With ωB97M-V//ωB97X-D3(BJ), we obtain for gaseous IrCp(CO)(thf) (name: carbonyl(cyclopentadienyl)(tetrahydrofuran)iridium) a C 2p weight in the hole orbital created by vertical ionization of 46 %, an Ir 5d weight in the hole orbital created by vertical ionization of 43 %, an O 2p weight in the hole orbital created by vertical ionization of 6 % and a r_rms of the orbital vacated on vertical ionisation of 2.0 angstrom.
With ωB97M-V//ωB97X-D3(BJ), we obtain for gaseous NbCl5(C2H4) (name: pentachloro(ethylene)niobium) a C 2p weight in the hole orbital created by vertical ionization of 55 %, a Cl 3p weight in the hole orbital created by vertical ionization of 41 % and a r_rms of the orbital vacated on vertical ionisation of 2.3 angstrom.
Calculations on gaseous ScEt3 (name: triethylscandium) with ωB97M-V//ωB97X-D3(BJ) yield a C 2p weight in the hole orbital created by vertical ionization of 69 %, a Sc 3d weight in the hole orbital created by vertical ionization of 14 %, a H 1s weight in the hole orbital created by vertical ionization of 8 %, a C 2s weight in the hole orbital created by vertical ionization of 4 % and a r_rms of the orbital vacated on vertical ionisation of 2.1 angstrom.
With ωB97M-V//ωB97X-D3(BJ), we obtain for gaseous La(vinyl)3 (name: trivinyllanthanum) a C 2p weight in the hole orbital created by vertical ionization of 65 %, a La 5d weight in the hole orbital created by vertical ionization of 11 %, a H 1s weight in the hole orbital created by vertical ionization of 10 %, a C 2s weight in the hole orbital created by vertical ionization of 9 % and a r_rms of the orbital vacated on vertical ionisation of 2.1 angstrom.